First-principles data

Within rev-vdW-DF2, an ordered monolayer of the amine C12H27N (R-NH2 → RNH2*, R = dodecyl) on bare Ir(111) (3.93 molecules per nm², 1 per cell) (remark: not checked against measurements) is found to have a bare-substrate work function of 5.78 eV. Within optB88-vdW on rev-vdW-DF2 geometries, an ordered monolayer of the sulfonic acid C18H38O3S (R-SO3H → RSO3* + ½ H2, R = octadecyl) on pristine Rh(111) (Γ = 4.02 molecules nm⁻², 1/cell) (remark: not checked against measurements; noisy by about 0.05 eV) is found to have a bare-substrate work function of 5.45 eV. Within optB88-vdW on rev-vdW-DF2 geometries, an ordered monolayer of the sulfonic acid C4H10O3S (R-SO3H → RSO3* + ½ H2, R = butyl) on pristine Ni(111) (Γ = 3.85 molecules nm⁻², 1/cell) (remark: not checked against measurements; noisy by about 0.05 eV) is found to have a bare-substrate work function of 5.39 eV. Within optB88-vdW on rev-vdW-DF2 geometries, an ordered monolayer of the thiol C8H18S (R-SH → RS* + ½ H2, R = octyl) on adsorbate-free θ-phase TaN(0001) with Ta as the top layer (Γ = 4.48 molecules nm⁻², 1/cell) (remark: not checked against measurements; noisy by about 0.05 eV) is found to have a bare-substrate work function of 5.27 eV. Within r2SCAN+rVV10 on rev-vdW-DF2 geometries, an ordered monolayer of the phosphonic acid C4H11O3P (R-PO(OH)2 → RPO3H* + ½ H2, R = butyl) on pristine Al(111) (Γ = 3.63 molecules nm⁻², 1/cell) (remark: not checked against measurements) is found to have a bare-substrate work function of 4.17 eV. An ordered monolayer of the sulfonic acid C6H6O3S (R-SO3H → RSO3* + ½ H2, R = phenyl) on pristine Cu(100) (Γ = 4.51 molecules nm⁻², 2/cell) was studied in optB88-vdW on rev-vdW-DF2 geometries (remark: not checked against measurements; noisy by about 0.05 eV), where its bare-substrate work function equals 4.83 eV. Within optB88-vdW on rev-vdW-DF2 geometries, an ordered monolayer of the thiol C6H6S (R-SH → RS* + ½ H2, R = phenyl) on pristine Nb(110) (Γ = 4.34 molecules nm⁻², 2/cell) (remark: not checked against measurements; noisy by about 0.05 eV) is found to have a bare-substrate work function of 4.71 eV. Within rev-vdW-DF2, an ordered monolayer of the phosphonic acid C4H11O3P (R-PO(OH)2 → RPO3H* + ½ H2, R = butyl) on pristine Ti(0001) (Γ = 4.49 molecules nm⁻², 1/cell) (remark: not checked against measurements; r2SCAN+rVV10's magnetism here may be an artefact) is found to have a bare-substrate work function of 4.59 eV.